DFT results

## monoclinic Co₂CrO₅ [C2/c]
r2SCAN+U results
electrons per atom (filled shells, Co 3d): 7.1
band centre from the valence band top (filled shells, Co 3d): -2.70 eV
electrons per atom (filled shells, Cr 3d): 4.0
band centre from the valence band top (filled shells, Cr 3d): -3.09 eV
electrons per atom (filled shells, O 2p): 4.9
band centre from the valence band top (filled shells, O 2p): -3.93 eV

## tetragonal Y₄ZnAl [P4/mmm]
r2SCAN results
mean Bader basin volume (Y): 23.2 Å³
mean Bader basin volume (Zn): 30.5 Å³
mean Bader basin volume (Al): 34.2 Å³

## LaRh6SiSb3 [P-6m2]
r2SCAN results
field gradient Vzz (Sb): 11.1 ×10²¹ V/m²
field gradient's asymmetry (Sb): 0.42
quadrupole coupling size (Sb): 145 MHz
highest NQR line (Sb): 42.1 MHz

## layered perovskite Li₂La₂Ti₃O₁₀
r2SCAN shifted to the HSE06 gap results
refractive index at long wavelengths: 2.16
electronic permittivity: 4.68
refractive index at 589 nm: 2.23
birefringence at long wavelengths: 0.021
birefringence at 589 nm: 0.015
Abbe number: 26

## triclinic C₂₈H₂₄Cl₂CuN₁₆O₈ [P-1]
r2SCAN+rVV10 results
nearest neighbours (C–H): 1.08 Å
nearest neighbours (N–N): 1.13 Å
nearest neighbours (C–N): 1.33 Å
nearest neighbours (O–Cl): 1.45 Å
nearest neighbours (Cu–N): 1.97 Å

## YbPd2Sn [Fm-3m], 119Sn Mössbauer spectrum
r2SCAN results
isomer shift against CaSnO3 or SnO2 (Sn): 1.61 mm/s
quadrupole splitting (Sn): 0.00 mm/s

## monoclinic Ni₃Te₄Se₂ [C2/m]
r2SCAN results
states at the Fermi level per eV per atom of its element (Ni 3d): 0.60
states at the Fermi level per eV per atom of its element (Te 5s): 0.032
states at the Fermi level per eV per atom of its element (Te 5p): 0.42
states at the Fermi level per eV per atom of its element (Se 4p): 0.43

## rhombohedral NaAcSe₂ [R-3m]
r2SCAN+rVV10 shifted to the HSE06 gap results
refractive index at long wavelengths: 2.27
electronic permittivity: 5.16
refractive index at 589 nm: 2.40
birefringence at long wavelengths: 0.097
birefringence at 589 nm: 0.116
Abbe number: 13

## monoclinic Ca₂YPaN₄ [P2/m]
r2SCAN shifted to the HSE06 gap results
computed onset above band gap: 0.21 eV
onset of direct absorption at 10 per μm: 2.96 eV
direct absorption at 589 nm: 0.00 per μm
efficiency of an ideal solar cell 0.5 μm thick by direct absorption: 13.2 %

## orthorhombic LaPuS₃ [Pnma]
r2SCAN results
mean Bader basin volume (La): 20.4 Å³
mean Bader basin volume (Pu): 20.3 Å³
mean Bader basin volume (S): 26.7 Å³

## triclinic C₇H₉CuNO₇P₂ [P-1]
r2SCAN+rVV10 results
electrons per atom (filled shells, C 2p): 2.8
band centre from the valence band top (filled shells, C 2p): -5.12 eV
electrons per atom (filled shells, P 3p): 1.3
band centre from the valence band top (filled shells, P 3p): -5.69 eV
electrons per atom (filled shells, O 2p): 5.0
band centre from the valence band top (filled shells, O 2p): -3.51 eV

## hexagonal LaNi₃Sn₂ [P-62m]
r2SCAN results
computed band gap: 0.00 eV

## ScCo3Si7 [R-3c]
r2SCAN results
plasma frequency: 1.96 eV
rms Fermi velocity: 3.35 ×10⁵ m/s
resistivity times mean free path: 50.5 ×10⁻¹⁶ Ω m²
lowest plasma frequency: 1.45 eV
highest plasma frequency: 2.18 eV
resistivity times mean free path along best axis: 41.3 ×10⁻¹⁶ Ω m²

## tetragonal Nb₂Ru₅AlSi₂ [P4/mbm]
r2SCAN results
volume: 14.3 Å³/atom

## tetragonal W₅NiIr₄ [P4/mmm]
r2SCAN results
remark: metallic, and in good metals electrons carry most of the heat
bulk over shear modulus: 1.84
longitudinal sound speed: 5.44 km/s
transverse sound speed: 3.05 km/s
mean sound speed: 3.40 km/s
Debye temperature: 414 K
minimum lattice thermal conductivity: 1.1 W/(m K)

## monoclinic C₈H₁₅B₉O₂Ru [P2₁]
r2SCAN+rVV10 results
field gradient Vzz (Ru): -8.75 ×10²¹ V/m²
field gradient's asymmetry (Ru): 0.68
quadrupole coupling size (Ru): 97.4 MHz
highest NQR line (Ru): 27.2 MHz

## CoSc6Br10 [P-1]
r2SCAN+rVV10 results
mean Bader basin volume (Co): 27.1 Å³
mean Bader basin volume (Sc): 11.5 Å³
mean Bader basin volume (Br): 34.6 Å³

## C10H4F2 [P21/c]
r2SCAN+rVV10 results
mean Bader basin volume (C): 11.1 Å³
mean Bader basin volume (H): 5.6 Å³
mean Bader basin volume (F): 15.9 Å³

## cubic Ta₂Rh₆B [Fm-3m]
r2SCAN results
volume: 13.7 Å³/atom

## hexagonal RbLuTe₂ [P6₃/mmc]
r2SCAN+rVV10 results
formation energy: -1.56 eV/atom

## MgGa4Al4 [I4/mmm]
r2SCAN results
mean Bader basin volume (Mg): 6.0 Å³
mean Bader basin volume (Ga): 20.1 Å³
mean Bader basin volume (Al): 16.7 Å³

## La4Co [I41/amd]
r2SCAN results
remark: metallic, and in good metals electrons carry most of the heat
bulk over shear modulus: 2.22
longitudinal sound speed: 2.78 km/s
transverse sound speed: 1.47 km/s
mean sound speed: 1.65 km/s
Debye temperature: 153 K
minimum lattice thermal conductivity: 0.31 W/(m K)

## BaGeP [Pmma]
r2SCAN+rVV10 results
mean interband ε2 from 800 to 2500 nm: 6.6

## Sr2MgReO6 [C2/m]
r2SCAN results
states at the Fermi level per eV per atom of its element (Sr 4d): 0.077
states at the Fermi level per eV per atom of its element (Re 5d): 1.92
states at the Fermi level per eV per atom of its element (O 2p): 0.21